First-principles data

* 4H-SiC in P63mc, Ga on Si's site next to interstitial C, 4H polytype, charge +1, on the Si site with 4 C at 1.89 to 1.90 Å and the C site with 4 Si at 1.89 Å, atom: Ga with 5 C at 1.95 to 2.47 Å, part of the defect: HSE06 ΔSCF on r2SCAN geometries (remark: such values missed their lab check, which had only other elements) Ga 2p core-level shift with respect to Ga_Si in the -1 charge state 1.55 eV
* a-GaZnO (Ga:Zn = 2:1), Ga atom (neighbours O at 1.83, 1.86 and 1.87 Å; H at 1.57 Å; nearest metal Ga at 2.98 Å; 1.57 Å from the defect) at an O vacancy holding one H (charge -1; as H on metal; the missing O was bonded to 2 Ga and 1 Zn; nearest metals Ga at 1.7 Å, Zn at 2.0 Å, Ga at 2.5 Å, Zn at 3.0 Å and Ga at 3.1 Å): r2SCAN ΔSCF (remark: not checked against measurements; a learned potential made the glass; metals trap two of the electrons; without the cell's charged background, about 0.2 eV higher per unit of positive charge) Ga 2p core-level shift (CLS) from the mean Ga binding energy in the pristine film -0.09 eV
* amorphous Ga-Zn oxide (Ga:Zn = 1:5), Ga atom (neighbours O at 1.83, 1.84, 1.84 and 1.89 Å; nearest metal Zn at 2.92 Å), defect-free, quenched sample 4: r2SCAN ΔSCF (remark: not checked against measurements; a learned potential made the glass) Ga 2p core-level shift (CLS) from the mean Ga binding energy in the pristine film -0.01 eV
* amorphous In-Ga-Zn oxide (In:Ga:Zn = 1:1:4), Ga atom (neighbours O at 1.81, 1.82, 1.85 and 1.87 Å; nearest metal Zn at 3.10 Å), defect-free, quenched sample 6: LAK ΔSCF on r2SCAN geometries (remark: not checked against measurements; a learned potential made the glass) Ga 2p core-level shift (CLS) from the mean Ga binding energy in the pristine film -0.41 eV
* amorphous oxide with a metal composition of In:Ga:Zn = 1:4:1, nearest metal to an H on metal at an O vacancy holding one H (charge -1; with two electrons trapped on metals): LAK ΔSCF on r2SCAN geometries (remark: not checked against measurements; a learned potential made the glass; without the cell's charged background, about 0.2 eV higher per unit of positive charge; some sites may ionize in a larger cell; some sites include a lasting rearrangement of the glass; most sites are probably less stable than at charge +1) Ga 2p BE shift vs. the defect-free film's Ga mean (average of 19 Ga sites) -0.26 eV, Ga 2p BE shift vs. the defect-free film's Ga mean (lowest of 19 Ga sites) -0.76 eV, Ga 2p binding energy minus its mean over Ga atoms in the defect-free film, highest of 19 sites where the atom in question is Ga 0.37 eV, site-averaged gallium 2p core-electron binding energy shift (ΔCEBE) for the 13 sites bonded to 3 oxygen and 1 hydrogen atoms, relative to the gallium mean in the defect-free film -0.24 eV, site-averaged gallium 2p core-electron binding energy shift (ΔCEBE) for the 6 sites bonded to 4 oxygen and 1 hydrogen atoms, relative to the gallium mean in the defect-free film -0.33 eV, Zn 2p BE shift vs. the defect-free film's Zn mean (average of 6 Zn sites) -0.01 eV
* zinc-blende GaAs in F-43m, Be on Ga's site next to Te on As's site, charge 0, atom: Ga with 3 As at 2.43 Å and 1 Te at 2.67 Å, 2.7 Å from the defect: PBEsol ΔSCF on r2SCAN geometries (remark: such values missed their lab check, which had only other elements; one k-point can split like atoms by about 0.3 eV) ΔE<sub>B</sub>(Ga 2p) relative to the perfect crystal 0.20 eV
* amorphous oxide with a metal composition of In:Ga:Zn = 3:2:1, Ga atom (with a share of the trapped electrons; neighbours O at 1.83, 1.88 and 1.95 Å; nearest metal In at 2.63 Å; 2.48 Å from the defect) at an O vacancy (charge 0; the missing O was bonded to 1 In, 1 Ga and 1 Zn; nearest metals Zn at 2.1 Å, In at 2.3 Å, Ga at 2.5 Å, Ga at 2.6 Å and Zn at 3.2 Å): r2SCAN ΔSCF (remark: not checked against measurements; a learned potential made the glass) Ga 2p core-level shift (CLS) from the mean Ga binding energy in the pristine film -0.23 eV
* a-InGaO (In:Ga = 1:5), Ga atom (with a share of the trapped electrons; neighbours O at 1.89, 1.91 and 1.94 Å; nearest metal Ga at 2.47 Å; 2.8 Å from the defect) at interstitial H (charge -1; as a hydroxyl; nearest metals Ga at 2.6 Å, In at 2.7 Å, Ga at 2.8 Å, Ga at 3.1 Å and Ga at 3.2 Å): r2SCAN ΔSCF (remark: not checked against measurements; a learned potential made the glass; metals trap two of the electrons, and in HSE06 such forms are almost never as stable as charge +1; includes a lasting rearrangement of the glass; without the cell's charged background, about 0.2 eV higher per unit of positive charge) Ga 2p core-level shift (CLS) from the mean Ga binding energy in the pristine film -0.27 eV